Computed values

crystal  symmetry  theory  result
Ba2CrZn2As2O2  I4/mmm, tetragonal  DFT-r2SCAN  density 6.14 g/cm³; cohesive energy 4.02 eV/atom
SrPb2Cl6  P-62m, hexagonal  r2SCAN+rVV10  density 5.28 g/cm³; energy above competing phases 11 meV/atom; cohesive energy 3.72 eV/atom
NiHf2Te4  Pm  r2SCAN+rVV10  density 7.86 g/cm³; cohesive energy 4.90 eV/atom; states at Fermi level 0.065 per eV per atom
Sr2CaSnS4  P2/m, monoclinic  r2SCAN+rVV10  density 3.75 g/cm³; energy above competing phases 57 meV/atom; cohesive energy 4.68 eV/atom
Nb2NiB2  P4/mbm, tetragonal  DFT-r2SCAN  density 7.86 g/cm³; energy above competing phases 71 meV/atom; cohesive energy 6.61 eV/atom; states at Fermi level 0.54 per eV per atom
LuTiSi  P4/nmm, tetragonal  DFT-PBE  density 7.11 g/cm³; energy above competing phases -8 meV/atom; cohesive energy 5.34 eV/atom; states at Fermi level 0.82 per eV per atom
Tl7Fe2O2Cl8  Immm  DFT-r2SCAN  density 6.74 g/cm³; energy above competing phases 45 meV/atom; cohesive energy 3.32 eV/atom; states at Fermi level 0.50 per eV per atom
LiCr3TeO8  R3m  r2SCAN+U  density 4.69 g/cm³; energy above competing phases 95 meV/atom
MgCoO2  I-42d  r2SCAN+U  density 4.02 g/cm³
Cs2OsO4Cl2  C2, monoclinic  r2SCAN+rVV10  density 4.07 g/cm³; energy above competing phases 47 meV/atom; cohesive energy 4.25 eV/atom
KNaGeF6  P4/nmm, tetragonal  DFT-r2SCAN  density 3.01 g/cm³; cohesive energy 4.19 eV/atom
CsAgBr2  P4/nmm  r2SCAN+rVV10  density 4.80 g/cm³; energy above competing phases -3 meV/atom; cohesive energy 2.98 eV/atom
Zr5Ga3  P6_3/mcm, hexagonal  DFT-r2SCAN  density 6.76 g/cm³; energy above competing phases 4 meV/atom; cohesive energy 5.20 eV/atom; states at Fermi level 0.63 per eV per atom
Y2Hf5O13  C2, monoclinic  DFT-PBE  density 8.65 g/cm³; energy above competing phases 50 meV/atom; cohesive energy 7.51 eV/atom
Mg4N2S  P2/m  DFT-r2SCAN  density 2.43 g/cm³; energy above competing phases 166 meV/atom; cohesive energy 3.74 eV/atom
ReF5  I4/m, tetragonal  DFT-r2SCAN  density 5.57 g/cm³; cohesive energy 4.28 eV/atom